Computed values

Formula; Space group; System; Functional; Result; observed
thallium titanium oxide Tl2TiO3; Cmcm; -; GGA-PBE; computed minimum direct band gap 2.29 eV; -
YbNi4B; P6/mmm; -; r²SCAN; "maximum local moment m_max 0.49 μB; saturation magnetization 0.00 T; abs((N_↑ − N_↓)/(N_↑ + N_↓)) at EF 0.0 %; lowest energy among non-FM spin configurations, referenced to FM -12 meV per magnetic atom"; -
cesium indium arsenide Cs3InAs2; Ibam; -; HSE; computed minimum direct band gap 1.20 eV; -
Cu2TcO4Cl3; P21; element: Li; the filling of voids (a learned potential's choice of filling); incorporated Li content x (atoms/f.u.) 1; -
LiLa2AsO6; R-3; -; r²SCAN; cell volume per atom 11.4 A^3/atom; -
magnesium ruthenium hydride Mg2RuH6; Fm-3m; -; r²SCAN; "crystallographic density Dx 3.59 g/cm^3; crystal binding energy relative to isolated atoms 3.04 eV per atom"; -
MgTa2Be3; P63/mmc; -; r²SCAN; cell volume per atom 13.1 A^3/atom; -
intermetallic Ca3Au2In; P4/mmm; -; r²SCAN; "crystallographic density Dx 6.95 g/cm^3; energy above the lowest-energy combination of other phases 28 meV per atom; crystal binding energy relative to isolated atoms 3.31 eV per atom; DOS at EF 0.53 per eV per atom"; -
potassium holmium oxide K3HoO3; C2/m; -; r²SCAN; "crystallographic density Dx 3.69 g/cm^3; energy above the lowest-energy combination of other phases 103 meV per atom"; -
tungsten cobalt boride W2CoB2; P4/mbm; -; r²SCAN; heat of formation -0.32 eV per atom; -
LaBi2O4I; P4/mmm; -; HSE; computed band gap 2.09 eV; -
cesium lithium manganese arsenide CsLiMn2As2; P4mm; -; r²SCAN+rVV10; cell volume per atom 25.0 A^3/atom; -
alpha-FeO(OH); -; gap: HSE06, wavelength: 589, thickness: 500; r²SCAN; computed Kane parameter Ep for the transition across the lowest direct bandgap 0.00 eV; -
sodium lithium fluoride NaLi5F6; P-3m1; -; HSE; "computed minimum direct band gap 10.02 eV; crystallographic density Dx 2.71 g/cm^3; energy above the lowest-energy combination of other phases 25 meV per atom"; -
intermetallic MoAl6; Cmcm; -; r²SCAN; cell volume per atom 16.6 A^3/atom; -
cobalt tin oxide CoSnO3; R-3; -; r²SCAN; cell volume per atom 11.3 A^3/atom; -
barium strontium iridium oxide Ba2SrIrO6; R-3; -; r²SCAN; "crystallographic density Dx 6.88 g/cm^3; crystal binding energy relative to isolated atoms 5.32 eV per atom"; -
TaRh; P4/mmm; -; GGA-PBE; cell volume per atom 15.9 A^3/atom; -
cesium silver antimonide CsAgSb; Cmcm; -; r²SCAN; heat of formation -0.34 eV per atom; -
TiHCl2; C2/c; -; a test of r²SCAN+U+rVV10's magnetic order (no splitting calculated); HSE06 mean altermagnetic band splitting 0.000 eV; -
strontium copper hydride Sr2CuH6; Fm-3m; -; r²SCAN; cell volume per atom 11.4 A^3/atom; -
hexagonal antiperovskite Ba3SbN; -; -; r²SCAN+rVV10; computed band gap 1.05 eV; -
NH4SF3; P1; -; r²SCAN+D4; "crystallographic density Dx 1.84 g/cm^3; energy above the lowest-energy combination of other phases 201 meV per atom"; -
double perovskite Ba2InUO6; -; -; r²SCAN+U; heat of formation -3.10 eV per atom; -
intermetallic Np2MgIr3; P63/mmc; -; r²SCAN; "maximum local moment m_max 3.38 μB; saturation magnetization 0.00 T; abs((N_↑ − N_↓)/(N_↑ + N_↓)) at EF 0.0 %; lowest energy among non-FM spin configurations, referenced to FM -20 meV per magnetic atom"; -
intermetallic NdNiGa; Pnma; -; GGA-PBE; "G 20.9 GPa; modulus of elasticity 58 GPa"; -
KCuMnS2; P42/mmc; -; r²SCAN; "crystallographic density Dx 3.61 g/cm^3; energy above the lowest-energy combination of other phases -17 meV per atom; crystal binding energy relative to isolated atoms 3.81 eV per atom"; -
silver tin selenide Ag2SnSe3; Cmc21; -; HSE; computed band gap 0.69 eV; Ag2SnSe3 (phase not stated): band gap 0.84 eV (77 K, photoelectric measurements)
V3BC; Cmcm; -; r²SCAN; "G 137 GPa; modulus of elasticity 347 GPa"; -
hafnium tungsten carbide HfWC2; P63/mmc; without spin polarization; r²SCAN; computed band gap 0.00 eV; -
9R-BaSiO3; -; -; r²SCAN; r2SCAN high-frequency relative permittivity 3.66; -
KNiTl(CN)2; P4/mmm; -; r²SCAN; cell volume per atom 18.3 A^3/atom; -